{"compound": "PbGe₇", "space_group": "P3m1", "method": "PET-MAD-S 1.6 (machine-learned potential)", "energy of formation [eV per atom]": 0.1}
{"compound": "GeSn₂N₄", "space_group": "P2₁/m", "method": "DFT-PBEsol", "density [g/cm³]": 5.732, "mean distance to the nearest neighbour [Å]": 1.922, "lattice constant a [Å]": 8.519, "lattice constant b [Å]": 3.308, "lattice constant c [Å]": 8.606, "β of the conventional cell [°]": 119.0}
{"compound": "YSeH", "space_group": "P-6m2", "system": "+2.4% uniaxial strain along [11-20], other dimensions held", "method": "DFT (LDA)", "energy relative to the unstrained cell [meV/atom]": 5.049, "uniaxial stress, positive in tension [GPa]": 4.309}
{"compound": "Mn₂OSe", "space_group": "R-3m", "method": "DFT-PBEsol", "volume [Å³ per atom]": 13}